Computed values

Formula, Symmetry, Method, Self-trapped hole (STH) level above Ev [eV], Self-trapping energy EST of a hole [eV]
BaTi(AsO4)2, C2/m, r2SCAN meta-GGA, 2.31, 0.898